Calculated properties

Q: What does r2SCAN with HSE06 band edges give for a Se_Si center in β-MoSi2 (remark: an unsure finite-size correction; a charge may not be stable; this method missed its lab check)?
A: The transition level ε(+/2+) measured from the VBM is 0.26 eV, the transition level ε(+/2+) measured down from the CBM is 0.28 eV, the transition level ε(0/+) measured from the VBM is 0.30 eV and the transition level ε(0/+) measured down from the CBM is 0.24 eV.

Task: estimate the DD-RSH-CAM result for a P_i center in tetragonal MgF2 (remark: a lower state may be missing; the host's gap may be too wide; this method missed its lab check).
Answer: transition level ε(-/0) measured from the VBM 9.79 eV, transition level ε(-/0) measured down from the CBM 4.41 eV, transition level ε(3-/-) measured from the VBM 11.72 eV and transition level ε(3-/-) measured down from the CBM 2.49 eV

Task: estimate the HISS result for an O_N center in β-Si3N4 (P63/m) (N site with 3 Si ligands, mean bond length 1.74 Å, net spin moment 1 μB when the charge is -2 and 0 μB when it is -3, metastable geometry at charge -3) (remark: it has rearranged away from the named sites; one charge is never the lowest (negative U); this method missed its lab check).
Answer: transition level ε(3-/2-) measured from the VBM 5.64 eV and transition level ε(3-/2-) measured down from the CBM 0.99 eV

Q: What does r2SCAN+rVV10 with HSE06 band edges give for a Cr_i center in AlSb (remark: a lower state may be missing; spin-orbit coupling matters here, and is left out; less sure for a partly filled d or f shell; a charge may not be stable)?
A: The transition level ε(+/2+) measured from the VBM is 0.03 eV and the transition level ε(+/2+) measured down from the CBM is 1.73 eV.

Q: What does HSE06 hybrid DFT give for Cd on C's site in C (Fd-3m) (remark: not converged with the cell's size; the host's gap may be too narrow)?
A: The transition level ε(2-/-) measured from the VBM is 3.49 eV and the transition level ε(2-/-) measured down from the CBM is 1.81 eV.

Q: What does DD-RSH-CAM give for a Sn_Al center in alpha-Al2O3 (remark: the host's gap may be too wide; this method missed its lab check)?
A: The transition level ε(-/+) measured from the VBM is 7.25 eV and the transition level ε(-/+) measured down from the CBM is 2.73 eV.

Q: What does HISS give for the H_i-v_N associate in GaN (total magnetic moment 1 μB for q = +1 and 0 μB for q = 0) (remark: one charge is never the lowest (negative U); this method missed its lab check)?
A: The transition level ε(0/+) measured from the VBM is 2.53 eV and the transition level ε(0/+) measured down from the CBM is 1.52 eV.

Task: estimate the dielectric-dependent range-separated hybrid r2SCAN result for Hf-site Ni in free-standing 1T-HfS2 single layer (remark: the defect holds the carrier little better than the perfect sheet does; a charge is only barely stable; such values missed their lab check).
Answer: transition level ε(+/2+) measured from the VBM 0.19 eV, transition level ε(+/2+) measured down from the CBM 2.87 eV and (+2/+1) charge transition level relative to the vacuum level -7.31 eV